Simulation summary

Formula  Space group  Functional  Formation energy from the elements [eV per atom]
BaZnSb₂  #139  r2SCAN+rVV10  -0.75
La₄Fe₃O₁₂  #5  r2SCAN+U  -2.57
HfMnIr2  P4/mmm  r2SCAN  -0.84
NiBe₈  #139  r2SCAN  -0.11
Na2ZrSe3  C2/m  r2SCAN+rVV10  -1.54
CsFe(SO4)2  P-3  r2SCANh  -1.76
ThUSb₂As₂  #139  r2SCAN+rVV10  -0.94
ordered Ba₀.₅Sr₀.₅VO₃  #123  r2SCAN  -3.00
CaYNi₄Si₄  #123  r2SCAN  -0.76
Mg₃Pd  #194  r2SCAN  -0.39
ZnCrS₂  #6  r2SCAN  -0.80
Mg(OH)Br (hydroxymagnesium bromide)  #186  r2SCAN+D3  -1.80
NaTl₂LuF₆  #12  r2SCAN  -3.11
Na5Al3Cr2O10  P-1  r2SCAN+U  -2.62
ZrS₂Br₂  #12  r2SCAN+rVV10  -1.38
CaAgSn  #62  r2SCAN  -0.54